The point defect N_i in Rh2Si [Pnma, orthorhombic] was studied in DFT-r2SCAN (remark: not checked against measurements), where its formation energy above that of the most favorable N site, at the Rh-rich extreme where the formation energy of a native defect falls to zero equals 1.30 eV, its formation energy above that of the most favorable N site, at the Si-rich extreme where the formation energy of a native defect falls to zero equals 0.20 eV and its relative formation energy of N (most stable site = 0) at chemical potentials midway between the two limits equals 0.00 eV.

Off-center substitutional N at the Si site in platinum silicide [Pnma, orthorhombic] was studied in DFT-PBEsol (remark: not checked against measurements; the crystal distorts easily, so it may depend on the cell; a host atom left its site as it relaxed; may depend on the cell's size), where its formation energy above that of the most favorable N site, at the Pt-rich extreme where the formation energy of a native defect falls to zero equals 1.78 eV, its formation energy above that of the most favorable N site, at the Si-rich extreme where the formation energy of a native defect falls to zero equals 3.71 eV and its relative formation energy of N (most stable site = 0) at chemical potentials midway between the two limits equals 2.74 eV.

Off-center N on Mo's site in Mo5Si3 [I4/mcm] (the 4b Mo site) was studied in DFT-PBEsol (remark: not checked against measurements), where its formation energy above that of the most favorable N site, at the Mo-rich extreme where the formation energy of a native defect falls to zero equals 1.18 eV, its formation energy above that of the most favorable N site, at the Si-rich extreme where the formation energy of a native defect falls to zero equals 0.00 eV and its relative formation energy of N (most stable site = 0) at chemical potentials midway between the two limits equals 0.42 eV.

Within DFT-PBEsol, the point defect N_i in OsAl [Pm-3m, cubic] (remark: not checked against measurements) is found to have a formation energy above that of the most favorable N site, at the Os-rich extreme where the formation energy of a native defect falls to zero of 0.00 eV, a formation energy above that of the most favorable N site, at the Al-rich extreme where the formation energy of a native defect falls to zero of 0.00 eV and a relative formation energy of N (most stable site = 0) at chemical potentials midway between the two limits of 0.00 eV.